Simulation summary

SevenNet-0 (machine-learned potential) predicts that NaRb$_2$TlBr$_6$ (R$\bar{3}$) (remark: doubtful: the cell is unstable against strain in DFT) has an elastic constant C44 of 6.16 GPa, a Poisson's ratio (Hill average) of 0.325, a longitudinal speed of sound in a polycrystal of 2.331 km/s, a transverse speed of sound in a polycrystal of 1.187 km/s and an elastic Debye temperature of 119.3 K.
GGA-PBEsol gives Ti$_3$C$_2$As (P6$_3$/mmc) a density of states within about 0.4 eV of the Fermi level of 0.437 states/eV per atom, a shear modulus (Hill average) of 97.89 GPa, a Young's modulus (Hill average) of 252.8 GPa, an elastic constant C11 of 290.1 GPa, an elastic constant C12 of 167.1 GPa and an elastic constant C13 of 146.2 GPa.